K$_{3}$Cr$_{4}$O$_{12}$(PO$_{4}$) [Cc]
functional: HSE06
theoretical E$_{gap}$: 4.37 eV

LiAcNI [R3m]
functional: r2SCAN+rVV10
occupation n_6d per Ac atom: 1.7
VBM-referenced center of mass of the occupied Ac 6d partial DOS: -1.94 eV
occupation n_5f per Ac atom: 0.4
VBM-referenced center of mass of the occupied Ac 5f partial DOS: -1.78 eV
occupation n_2p per N atom: 4.0
VBM-referenced center of mass of the occupied N 2p partial DOS: -0.87 eV

Ni$_{6}$RhZn [P4/mmm]
functional: r²SCAN
V$_{zz}$(Rh): -0.56 ×10²¹ V/m²
EFG asymmetry parameter η at the Rh site: 0.00
V$_{zz}$(Zn): 0.24 ×10²¹ V/m²
EFG asymmetry parameter η at the Zn site: 0.00
absolute value of eQV_zz/h at the zinc nucleus: 0.706 MHz
highest zero-field quadrupole resonance frequency of the Zn nuclei: 0.212 MHz

C$_{14}$H$_{18}$CdO$_{12}$S$_{2}$ [P$\bar{1}$]
functional: r2SCAN+rVV10
⟨q$_{Bader}$⟩(Cd): 1.43 e
⟨q$_{Bader}$⟩(H): 0.40 e
⟨q$_{Bader}$⟩(C): 0.20 e
⟨q$_{Bader}$⟩(O): -1.28 e
⟨q$_{Bader}$⟩(S): 2.00 e

Ba$_{2}$Sr$_{2}$Bi$_{2}$S [I4/mmm]
functional: r2SCAN shifted to the HSE06 gap + spin-orbit coupling
refractive index in the long-wavelength limit: 3.10
ε$_{∞}$: 9.62
index of refraction at 589 nm: 3.46
Δn (long-wavelength limit): 0.249
birefringence at 589 nm: 0.160
direct optical absorption onset E$_{onset}$ at 1 μm⁻¹: 0.77 eV

Ca3Ti2O7 [Imm2]
functional: r²SCAN
B/G: 1.71
v$_{l}$: 7.97 km s⁻¹
shear wave velocity: 4.57 km s⁻¹
average sound velocity: 5.07 km s⁻¹
Θ$_{D}$: 658 K
minimum lattice thermal conductivity κ$_{min}$: 1.8 W/m-K

LiTi$_{4}$S$_{8}$ [C2/m]
functional: r²SCAN
shortest Ti–S distance: 2.40 Å
shortest Li–S distance: 2.58 Å

La$_{6}$RhAu$_{3}$ [P2$_{1}$/c]
functional: r²SCAN
occupation n_5d per La atom: 2.1
occupied La 5d band center relative to the Fermi level: -1.81 eV
occupation n_4f per La atom: 0.2
occupied La 4f band center relative to the Fermi level: -2.09 eV
occupation n_4d per Rh atom: 8.3
occupied Rh 4d band center relative to the Fermi level: -3.08 eV